Ti at the CSL interface of Ir(111) with two graphene layers, one solute atom per 0.83 nm², matched at 13:16 surface cells, rotated by 13.9°, graphene strained by -0.5% and -0.5%
functional: RPBE+D4
remark: the same calculation in r2SCAN missed its lab check; an idealized interface, with no sites tried inside the graphene
effect of solute on work of separation, per solute atom, Rice-Wang (positive = cohesion-enhancing, negative = embrittling), Ir-side fracture surface carrying the solute: 0.03 eV

P at the coincidence boundary between Cu (111) and hexagonal wurtzite AlN (0001) terminated by Al, solute coverage 1 atom per 0.72 nm², 13:9 coincidence cell, 13.9° rotation, AlN strained -2.2% and -2.2%
functional: RPBE
remark: the same calculation in r2SCAN missed its lab check; an idealized interface, with no sites tried inside the AlN; the conductor would break within itself first; includes a transfer of charge that parted faces wouldn't have
change in Griffith work of interfacial separation per solute atom (Rice-Wang, negative if embrittling), solute on the AlN fracture surface: -1.81 eV

W on the Al site at the coincidence interface between RuAl(110) and N-terminated TiN(111), solute coverage 1 atom per 1.64 nm², 13:21 coincidence cell, 11.3° rotation, TiN strained 1.7% and -1.2%
functional: PBEsol
remark: the same calculation in r2SCAN missed its lab check; an idealized interface, with no sites tried inside the TiN
change in Griffith work of interfacial separation per solute atom (Rice-Wang, negative if embrittling), solute on the RuAl fracture surface: -0.10 eV

S at the coincidence boundary between Ir (111) and hexagonal wurtzite AlN (000$\bar{1}$) terminated by N, solute coverage 1 atom per 0.77 nm², 4:3 coincidence cell, 30° rotation, AlN strained 1% and 1%
functional: PBEsol
remark: the same calculation in r2SCAN missed its lab check; an idealized interface, with no sites tried inside the AlN; the fracture surfaces are metastable
effect of solute on work of separation, per solute atom, Rice-Wang (positive = cohesion-enhancing, negative = embrittling), Ir-side fracture surface carrying the solute: -3.14 eV

In at the symmetric [1$\bar{2}$10] tilt grain boundary with (10$\bar{1}$3) boundary plane in hcp Ru, 1 solute atom per 0.67 nm²
functional: r2SCAN
remark: only its sign was checked against measurements; the host has moments that may be an artifact
change in Griffith work of interfacial separation per solute atom (Rice-Wang, negative if embrittling), solute at the energetically preferred site on either fracture surface: -1.91 eV
change in the Griffith work of interfacial separation due to the solute (most stable site on either fracture surface): -0.46 J/m²

W substituting on the Al site at the (211) twin interface in the θ phase CuAl$_2$, 1 solute atom per 0.74 nm²
functional: RPBE
remark: not checked against measurements
Rice-Wang change in work of separation per solute atom, solute left in its as-cleaved position (negative if embrittling): 1.54 eV

Sn at the Rh(111)/TiN(111) coincidence interface with N-terminated TiN, solute coverage 1 atom per 1.00 nm², 16:13 coincidence cell, 13.9° rotation, TiN strained -0.4% and -0.4%
functional: PBEsol
remark: the same calculation in r2SCAN missed its lab check; an idealized interface, with no sites tried inside the TiN
change in Griffith work of interfacial separation per solute atom (Rice-Wang, negative if embrittling), solute on the TiN fracture surface: -1.23 eV

Mg segregated at the Σ9 (114)[1$\bar{1}$0] symmetric tilt grain boundary in fcc Cu, 1 solute atom per 1.08 nm²
functional: r2SCAN
remark: only its sign was checked against measurements
change in Griffith work of interfacial separation per solute atom (Rice-Wang, negative if embrittling), solute at the energetically preferred site on either fracture surface: -0.29 eV
change in the Griffith work of interfacial separation due to the solute (most stable site on either fracture surface): -0.04 J/m²